Simulation summary

We ran G0W0@r²SCAN on orthorhombic CaZrO3 in Pnma and found that its lowest direct QP gap from one-shot GW starting from r2SCAN is 6.27 eV and its energy of the minimum direct gap above Eg in r²SCAN-based G₀W₀ is 0.00 eV.